Computed values

## SnGeSi4 (space group P2/m)
r2SCAN meta-GGA results
bulk elastic modulus: 75 GPa

## SnONH (space group C2/m), temperature: 300
Boltzmann equation in r²SCAN+rVV10 results
orientation-averaged phonon thermal conductivity at 300 K from r²SCAN Boltzmann transport calculations: 38.00 W m⁻¹ K⁻¹
κ_lat along the lowest-conductivity axis (T = 300 K, r2SCAN+rVV10): 11.37 W m⁻¹ K⁻¹
κL,max/κL,min at 300 K (r2SCAN, BTE): 4.62
mean fractional phonon linewidth ⟨Γ/ω⟩ at T = 300 K from vdW-corrected r²SCAN: 1.0 %
wave-like tunneling fraction of the lattice thermal conductivity at 300 K from the Boltzmann transport equation with r2SCAN: 0.60 %

## Sc3InO6 (space group Pcca, orthorhombic)
r2SCAN meta-GGA results
E_f: -3.34 eV/atom

## W3Si2O12 (space group C2/c, monoclinic)
r²SCAN+U results
calculated band-gap energy: 1.75 eV